Simulation summary

[DFT-PBEsol] monoclinic In4Ga3P6As in #8, substitutional Pb on the In site (Pb_In) (site 3 of 4), 25% Pb substitution: lattice constant a = 17.77 Å, lattice constant b = 4.037 Å, lattice constant c = 10.13 Å, mean distance from the doped site to its 4 nearest neighbours = 2.702 Å, change in volume per atom = 3.141 %
[DFT-r2SCAN] rhombohedral MgHgTe2 in #160, substitutional Ag on the Mg site (Ag_Mg), on 1 of 7 sublattice sites: lattice constant a = 4.603 Å, lattice constant c = 22.48 Å, mean distance from the doped site to its 4 nearest neighbours = 2.778 Å, change in volume per atom = -0.608 %
[DFT-PBEsol] orthorhombic SnGeO4 in #65: lattice constant a = 6.451 Å, lattice constant b = 6.562 Å, lattice constant c = 3.060 Å, density = 6.546 g/cm³, mean distance to the nearest neighbour = 1.929 Å, mean distance from Ge to its 6 nearest neighbours = 1.924 Å
[DFT-PBEsol] triclinic CoAl7 in #2: lattice constant a = 2.831 Å, lattice constant b = 4.695 Å, lattice constant c = 9.083 Å